DFT results

r2SCAN+rVV10 gives a 5-layer stack of WSe2 in AbA BcB CaC BcB CaC stacking (anion positions in capital letters, lowest atomic plane first) (remark: not checked against measurements) a binding energy per pair of adjacent layers of 21.88 meV/Å^2. DFT-LDA predicts that a 4-layer stack of MoS2 in AbA CaC AbA BaB stacking (sites lettered from the bottom, anions in capitals) (remark: not checked against measurements; the LDA lacks long-range dispersion) has a binding energy per pair of adjacent layers of 12.72 meV/Å^2.